Task: estimate the r²SCAN on HSE06 geometries result for a substitutional Be impurity in cubic C (carbon) (Fd-3m) (charge -1, spin 1/2, about C3v symmetry, nucleus: Be with 4 C at 1.63 to 1.79 Å, part of the defect, 1.79 Å from the atom with the most spin).
Answer: isotropic ⁹Be hyperfine coupling a 0.96 MHz, axial ⁹Be hyperfine coupling b (A∥ = a + 2b) -3.37 MHz, quadrupole coupling eQVzz/h of ⁹Be 1.88 MHz and net spin on the atom (in its Voronoi cell) 0.101 electrons